Computed values

tetragonal ScSr2SbO6 (space group I4/m) ((110) biaxial strain, ε = +1.6%) was studied in r²SCAN, where its average volume per atom equals 13.3 Å3/atom. Within GGA-PBEsol, tetragonal GeC (space group P42/mnm) is found to have an average volume per atom of 12.5 Å3/atom. Within PET-OMAD-S (machine-learned potential), tetragonal Ni2PdVGe2 (space group P4mm) (at a pressure of 5 GPa) is found to have an average volume per atom of 12.8 Å3/atom. tetragonal ordered Si0.1Ge0.9 (space group I-4m2) (uniaxially strained by -0.8% along [110]) was studied in r2SCAN0, where its average volume per atom equals 22.0 Å3/atom. monoclinic ordered Ga0.8In0.2 (space group C2/m) was studied in OFR2, where its average volume per atom equals 20.4 Å3/atom. trigonal B3P2Sb (space group P3m1) ((0001) biaxial strain, ε = +0.75%) was studied in GGA-PBEsol, where its average volume per atom equals 13.7 Å3/atom. Within PET-OMAD-S (machine-learned potential), tetragonal AgCd2Nb (space group P4/mmm) is found to have an average volume per atom of 18.0 Å3/atom. tetragonal ordered ZnS0.25Se0.5Te0.25 (space group I-42m) (uniaxially strained by -3% along [001]) was studied in LDA, where its average volume per atom equals 22.1 Å3/atom. trigonal Sn3S5Te (space group P31m) was studied in r2SCAN+D3(BJ), where its average volume per atom equals 24.9 Å3/atom. monoclinic NiCoTe4 (space group P21/c) was studied in GGA-PBEsol, where its average volume per atom equals 20.4 Å3/atom. Within r2SCAN+D3(BJ)-ATM, Hg2SnGeAs4 (space group I-4) is found to have an average volume per atom of 26.6 Å3/atom. Within r²SCAN, tetragonal GaNi2Ag (space group P4/mmm) is found to have an average volume per atom of 12.8 Å3/atom.